Within DFT-PBEsol, Ti-site Mo (Mo_Ti) in rhombohedral BaTiO3 (space group R3m, No. 160) (1 of 7 replaced) is found to have a substitution energy E_sub of 3.7 eV.
La-site Lu (Lu_La) in cubic SrLaAuIn (space group F-43m, No. 216) (1 of 8 replaced) was studied in PET-OMat-S (machine-learned potential), where its substitution energy E_sub equals 0.4 eV.
Within HSE06+D3(BJ), Se-site Bi (Bi_Se) (site 5 of 5) in monoclinic TiPt3S3Se5 (space group Cm, No. 8) (1 of 10 replaced) is found to have a substitution energy E_sub of 0.8 eV.
As substituting for O in ZnAlNO (space group Pmc21) (1 in 8) was studied in r2SCAN+rVV10, where its substitution energy E_sub equals 7.6 eV.
Within DFT (LDA), S-site Sb (Sb_S) in orthorhombic WMoSSe3 (space group Pmm2, No. 25) (1 of 8 replaced) (remark: doubtful: it includes the strain energy of another functional's geometry) is found to have a substitution energy E_sub of 2.5 eV.
La-site Ca (Ca_La) in orthorhombic La2RhPt3Si4 (space group C222, No. 21) (1 of 6 replaced) was studied in DFT-r2SCAN, where its substitution energy E_sub equals 0.8 eV.
Within r2SCAN+SOC, Zn substituting for Al in ZrAgAl (space group P63/mmc) (1 in 12) (remark: doubtful: it includes the strain energy of another functional's geometry) is found to have a substitution energy E_sub of 0.4 eV.
Within DFT-r2SCAN, Sr-site Ir (Ir_Sr) in orthorhombic Sr2CuO3 (space group Immm, No. 71) (1 of 10 replaced) (remark: doubtful: the cells may differ in a second way, such as a distortion that only some of them made, so their differences needn't come from the stated change) is found to have a substitution energy E_sub of 8.2 eV.
Ni substituting for Rh in TaMn4Rh (space group F-43m) (1 in 4) was studied in rMS-RPBEl (remark: doubtful: it includes the strain energy of another functional's geometry), where its substitution energy E_sub equals 0.8 eV.
Within TM, Mg-site Be (Be_Mg) in orthorhombic MgB4 (space group Pnma, No. 62) (1 of 8 replaced) (remark: doubtful: it includes the strain energy of another functional's geometry) is found to have a substitution energy E_sub of 1.6 eV.
Au-site Cu (Cu_Au) in tetragonal Y3Ru2Au (space group P4/mmm, No. 123) (1 of 4 replaced) was studied in PET-OMAD-S (machine-learned potential), where its substitution energy E_sub equals 1.3 eV.
Within SevenNet-0 (machine-learned potential), Pt-site Ir (Ir_Pt) in 1T-PtSe2 (1 of 18 replaced) (remark: doubtful: it includes the strain energy of another functional's geometry) is found to have a substitution energy E_sub of 0.3 eV.
Within DFT-PBEsol, Cr-site Si (Si_Cr) in Cr2AlC MAX phase (1 of 16 replaced) (remark: doubtful: the cells may be in different spin or electronic states, so their differences needn't come from the stated change) is found to have a substitution energy E_sub of 2.2 eV.
Within optPBE-vdW, Zn substituting for Co in LaRh2CoB (space group P2/m) (1 in 6) (remark: doubtful: it includes the strain energy of another functional's geometry) is found to have a substitution energy E_sub of -0.1 eV.
Zn-site Al (Al_Zn) in tetragonal ZnMn2Te4 (space group I41/amd, No. 141) (1 of 4 replaced) was studied in DFT-PBEsol, where its substitution energy E_sub equals 0.1 eV.
W substituting for Cr in NbCrN (space group P4/nmm) (1 in 8) was studied in vdW-DF2 (remark: doubtful: it includes the strain energy of another functional's geometry), where its substitution energy E_sub equals 0.3 eV.